Computed values

Al(CH3CH(CH2)CH3)2* + RuCl4* → Al(CH3CH(CH2)CH3)2Cl* + RuCl3* on the Al-terminated RuAl(100) surface
functional: rev-vdW-DF2
remark: this method missed its lab check; the barrier may be too low, as DFT didn't follow the whole path
ETS − EIS, with the reactants adsorbed separately as the initial state: 0.16 eV

reaction Rh(EtCp)(chd)* + O* → Rh(cyclo[C(CHCH3)CHCHCHCH])(chd)* + OH* on Rh(111), chd: 1,3-cyclohexadiene
functional: RPBE//rev-vdW-DF2
ETS − EIS, with the reactants adsorbed separately as the initial state: 1.09 eV

reaction Ni(iPr-amd)* + H* → Ni* + HiPr-amd* on Ni-terminated δ-Ni2Si(100) (axes b < a < c), HiPr-amd: N,N'-diisopropylacetamidine, iPr-amd: N,N'-diisopropylacetamidinate
functional: optB88-vdW//rev-vdW-DF2
remark: the same calculation in rev-vdW-DF2 missed its lab check; the saddle is only one stage's, and another may be higher; DFT didn't follow the whole path
ETS − EIS, with the reactants adsorbed separately as the initial state: 1.09 eV

c-[C(CHCH3)CHCHCHCHCH]* + O* → c-[C(CHCH2)CHCHCHCHCH]* + OH* on Mo(111)
functional: RPBE//rev-vdW-DF2
ETS − EIS, with the reactants adsorbed separately as the initial state: 0.66 eV

the reaction Ti(CH3CH(CH3)O)4(NH2)* + H* → Ti(CH3CH(CH3)O)3(NH2)* + CH3CH(CH3)OH* on N/Ti-terminated TiN(100)
functional: optB88-vdW//rev-vdW-DF2
remark: the same calculation in rev-vdW-DF2 missed its lab check; the saddle is only one stage's, and another may be higher; the barrier may be too low, as DFT didn't follow the whole path; DFT didn't follow the whole path
ETS − EIS, with the reactants adsorbed separately as the initial state: 1.54 eV

H* + MoH2* → H2* + MoH* on Si-terminated Mo3Si(110)
functional: rev-vdW-DF2
remark: this method missed its lab check
ETS − EIS, with the reactants adsorbed separately as the initial state: 0.21 eV

the reaction NiCp2* + H* → Ni(Cp)* + CpH* on Ni/Si-terminated NiSi(111)
functional: r²SCAN+rVV10//rev-vdW-DF2
remark: the same calculation in rev-vdW-DF2 missed its lab check; the surface itself rearranges; the saddle is only one stage's, and another may be higher; DFT didn't follow the whole path
ETS − EIS, with the reactants adsorbed separately as the initial state: 1.75 eV

CH3C(C)C(CH2)O* + O* -> CH3C(C)C(CH)O* + OH* on Ru (0001)
functional: optB88-vdW//rev-vdW-DF2
remark: the same calculation in rev-vdW-DF2 missed its lab check
ETS − EIS, with the reactants adsorbed separately as the initial state: 1.96 eV

the reaction CCHCH2CCCH2CH2CHO* + O* → CCHCH2CCCH2CH2CO* + OH* on Ir(211)
functional: RPBE//rev-vdW-DF2
ETS − EIS, with the reactants adsorbed separately as the initial state: 1.58 eV

reaction H2* + F* → HF* + H* on Al-terminated γ-TiAl(110)
functional: RPBE//rev-vdW-DF2
remark: only an estimate, as no saddle converged
ETS − EIS, with the reactants adsorbed separately as the initial state: 1.22 eV

the reaction SiH4* + Cl* → SiH3* + HCl* on Si-terminated C49-TiSi2(021) (axes a < c < b)
functional: rev-vdW-DF2
remark: this method missed its lab check; DFT didn't follow the whole path
ETS − EIS, with the reactants adsorbed separately as the initial state: 0.98 eV

AlH(CH3)2* + ScBr3* → AlH(CH3)2Br* + ScBr2* step on the (111) surface of Al3Sc with mixed Al/Sc termination
functional: rev-vdW-DF2
remark: this method missed its lab check; the saddle is only one stage's, and another may be higher; DFT didn't follow the whole path; the top lies below the separated reactants or products
ETS − EIS, with the reactants adsorbed separately as the initial state: 0.76 eV

the reaction Hf(N(CH3)2)N* + H* → HfN* + HN(CH3)2* on Hf/N-terminated HfN(100)
functional: r²SCAN+rVV10//rev-vdW-DF2
remark: the same calculation in rev-vdW-DF2 missed its lab check; the program warned about an electronic state; the saddle is only one stage's, and another may be higher; DFT didn't follow the whole path
ETS − EIS, with the reactants adsorbed separately as the initial state: 2.07 eV

surface step RhCl* + H* → Rh* + HCl* on RhAl(110) terminated by both Al and Rh
functional: r²SCAN+rVV10//rev-vdW-DF2
remark: the same calculation in rev-vdW-DF2 missed its lab check
ETS − EIS, with the reactants adsorbed separately as the initial state: 1.71 eV

the reaction C2H4* + O* → CH2CH* + OH* on Pt(111)
functional: optB88-vdW//rev-vdW-DF2
remark: the same calculation in rev-vdW-DF2 missed its lab check
ETS − EIS, with the reactants adsorbed separately as the initial state: 1.48 eV

reaction TiBr4* + AlCl2* → AlBrCl2* + TiBr3* on the Al-terminated Al3Ti(110) surface
functional: r²SCAN+rVV10//rev-vdW-DF2
remark: the same calculation in rev-vdW-DF2 missed its lab check; may include the slab's own magnetism; the program warned about an electronic state
ETS − EIS, with the reactants adsorbed separately as the initial state: 0.22 eV

reaction Ni(EtCp)* + O* → Ni(cyclo[C(CHCH3)CHCHCHCH])* + OH* on Ni(111)
functional: RPBE//rev-vdW-DF2
remark: the barrier may be too low, as DFT didn't follow the whole path; the top lies below the separated reactants or products
ETS − EIS, with the reactants adsorbed separately as the initial state: 0.94 eV

WHCl5* + H* -> WCl5* + H2* on W (110)
functional: r²SCAN+rVV10//rev-vdW-DF2
remark: the same calculation in rev-vdW-DF2 missed its lab check; a pose with a barely broken bond is lower; only an estimate, as no saddle converged
ETS − EIS, with the reactants adsorbed separately as the initial state: 1.79 eV

Al(N(CH3)2)3* + Ta(CH3)3Cl2* → Al(N(CH3)2)3Cl* + Ta(CH3)3Cl* on the Al-terminated Al3Ta(110) surface
functional: RPBE//rev-vdW-DF2
remark: an adsorbed state has a lower form, perhaps behind a barrier
ETS − EIS, with the reactants adsorbed separately as the initial state: 1.56 eV

the reaction Cu(dmap)* + H* → Cu* + Hdmap* on Cu(111), Hdmap: 1-dimethylamino-2-propanol, dmap: 1-dimethylamino-2-propoxide
functional: r²SCAN+rVV10//rev-vdW-DF2
remark: the same calculation in rev-vdW-DF2 missed its lab check; the saddle is only one stage's, and another may be higher; DFT didn't follow the whole path
ETS − EIS, with the reactants adsorbed separately as the initial state: 1.13 eV

surface step CoCl* + H* → Co* + HCl* on the Co/Si-terminated CoSi2(110) surface
functional: RPBE//rev-vdW-DF2
ETS − EIS, with the reactants adsorbed separately as the initial state: 0.59 eV

reaction MoF5* + SiH3* → MoF4* + SiH3F* on Si-terminated hexagonal MoSi2(10-11)
functional: RPBE//rev-vdW-DF2
remark: the surface itself rearranges; the barrier may be too low, as DFT didn't follow the whole path
ETS − EIS, with the reactants adsorbed separately as the initial state: 0.90 eV

Cl* + SiH4* → HCl* + SiH3* on Si-terminated NbSi2(10-12)
functional: rev-vdW-DF2
remark: this method missed its lab check; only an estimate, as no saddle converged
ETS − EIS, with the reactants adsorbed separately as the initial state: 1.42 eV